Simulation summary

## Eu3Ge5 (Cmcm, No. 63)
DFT (r2SCAN) results
DOS at the Fermi level: 0.53 per eV per atom

## ZnCuNi (C2/c, No. 15)
DFT (r2SCAN) results
DOS at the Fermi level: 0.39 per eV per atom

## Rh9CrTi2 (P4/mmm, No. 123)
DFT (r2SCAN) results
DOS at the Fermi level: 0.78 per eV per atom

## Ag5Mg3 (Cmmm, No. 65)
DFT (r2SCAN) results
DOS at the Fermi level: 0.29 per eV per atom

## GaPt6Co (P4/mmm, No. 123)
DFT (r2SCAN) results
DOS at the Fermi level: 0.76 per eV per atom

## Ir2NiScB (P4/mmm, No. 123)
DFT (r2SCAN) results
DOS at the Fermi level: 0.12 per eV per atom

## Al24Pd9Mg4 (P-1, No. 2)
DFT (r2SCAN) results
DOS at the Fermi level: 0.23 per eV per atom

## YZr2B6 (P6/mmm)
DFT (r2SCAN) results
DOS at the Fermi level: 0.17 per eV per atom

## SnCo4Ti3 (P4/mmm, No. 123)
DFT (r2SCAN) results
DOS at the Fermi level: 0.39 per eV per atom

## Bi2Au4Ba3 (C2/m, No. 12)
r²SCAN+rVV10 results
DOS at the Fermi level: 0.33 per eV per atom

## La2RuAg (Fm-3m)
DFT (r2SCAN) results
DOS at the Fermi level: 0.68 per eV per atom

## Al7Hf6 (R-3m, No. 166)
DFT (r2SCAN) results
DOS at the Fermi level: 0.39 per eV per atom

## Zn2Pd8Mn (Immm, No. 71)
DFT (r2SCAN) results
DOS at the Fermi level: 0.51 per eV per atom

## VNbS2 (Pnma, No. 62)
DFT (r2SCAN) results
DOS at the Fermi level: 0.21 per eV per atom

## AuTh2Si3 (P-6m2, No. 187)
DFT (r2SCAN) results
DOS at the Fermi level: 0.36 per eV per atom

## NiFe3Mo2 (P6_3/mmc, No. 194)
DFT (r2SCAN) results
DOS at the Fermi level: 1.06 per eV per atom

## Ag3Y (I4/mmm, No. 139)
DFT (r2SCAN) results
DOS at the Fermi level: 0.51 per eV per atom

## Ti8C3O3N (R-3m, No. 166)
DFT (r2SCAN) results
DOS at the Fermi level: 0.47 per eV per atom

## ZnLa2CaN (P4/mmm, No. 123)
r²SCAN+rVV10 results
DOS at the Fermi level: 0.79 per eV per atom

## Rh3La2Si5 (Ibam, No. 72)
DFT (r2SCAN) results
DOS at the Fermi level: 0.49 per eV per atom

## ReFeSr2O6 (C2/m, No. 12)
r²SCAN+U results
DOS at the Fermi level: 0.22 per eV per atom

## InZnCa6 (I4/mmm, No. 139)
DFT (r2SCAN) results
DOS at the Fermi level: 0.65 per eV per atom

## AlGa2Au4Ca (R-3m, No. 166)
DFT (r2SCAN) results
DOS at the Fermi level: 0.29 per eV per atom

## SnRuLa (Pnma, No. 62)
DFT (r2SCAN) results
DOS at the Fermi level: 0.66 per eV per atom